Simulation summary

monoclinic MgY$_2$F$_8$(001) surface [C2/m], t$_{film}$ = 12.9 Å | r²SCAN+D3(BJ)+SOC | EA: 0.91 eV
KIrF$_6$ (potassium hexafluoroiridate(V)), (11-20) surface slab, roughly 8 angstroms thick, using the ordered phase's crystallographic axes, outermost fluorine atoms replaced by chlorine | r2SCAN meta-GGA | EA: 6.91 eV
orthorhombic RbAg$_2$Cl$_3$(010) surface [Immm], t$_{film}$ = 8.2 Å | DFT-LDA | EA: 4.01 eV
monoclinic ordered InP$_{0.5}$As$_{0.5}$(010) surface [Cm], t$_{film}$ = 6.3 Å | HSE12 | EA: 4.27 eV
orthorhombic ScOCl (scandium oxychloride) [Pmmn], atomically thin sheet, 2-layer stack | HSE06+D3 | EA: 3.26 eV
monoclinic SrSnS$_2$(010) surface [P2$_1$/m], t$_{film}$ = 10.4 Å | HSE06 hybrid DFT | EA: 3.02 eV
orthorhombic InSb$_3$S$_6$ [Cmc2$_1$], atomically thin sheet, thickness 1 layer | r2SCAN meta-GGA | EA: 4.26 eV
orthorhombic CsHO(100) surface [Pnma], t$_{film}$ = 11.0 Å | r2SCAN meta-GGA | EA: 0.40 eV
BaAgSeF [P4/nmm], (100) surface, 4.3 Å film | optPBE-vdW | EA: 3.40 eV
monoclinic Ba$_6$PtAs$_2$(010) surface [C2/m], t$_{film}$ = 4.6 Å | r2SCAN meta-GGA | EA: 2.14 eV
Ba2Cu2Cd2S5 [C2/m], (100) surface, 6.6 Å film | optB88-vdW | EA: 2.71 eV
SnZrS3 [Pnma], (010) surface, 5.5 Å film | r²SCAN+D3(BJ) | EA: 4.22 eV